Mo4GaSiC2 (P-6m2) was studied in DFT-r2SCAN, where its product of resistivity and electron mean free path along the least favourable axis equals 24.2 ×10⁻¹⁶ Ω m².

MgCu2Al5 (Immm) was studied in DFT-r2SCAN, where its product of resistivity and electron mean free path along the least favourable axis equals 15.1 ×10⁻¹⁶ Ω m².

Within DFT-r2SCAN, SnAu$_2$MgSr (I$\bar{4}$m2) is found to have a product of resistivity and electron mean free path along the least favourable axis of 16.8 ×10⁻¹⁶ Ω m².

Within DFT-r2SCAN, Ir3In2Sn2 (C2/m) is found to have a product of resistivity and electron mean free path along the least favourable axis of 30.5 ×10⁻¹⁶ Ω m².

Within DFT-r2SCAN, AgPdYSi$_2$ (I$\bar{4}$m2) is found to have a product of resistivity and electron mean free path along the least favourable axis of 17.3 ×10⁻¹⁶ Ω m².

PdCu2Au9 (P4/mmm) was studied in DFT-r2SCAN, where its product of resistivity and electron mean free path along the least favourable axis equals 10.7 ×10⁻¹⁶ Ω m².

SnRhNb$_{14}$ (Cmmm) was studied in DFT-r2SCAN, where its product of resistivity and electron mean free path along the least favourable axis equals 17.5 ×10⁻¹⁶ Ω m².

Within DFT-r2SCAN, PdLaAs$_2$ (Cmcm) is found to have a product of resistivity and electron mean free path along the least favourable axis of 51.0 ×10⁻¹⁶ Ω m².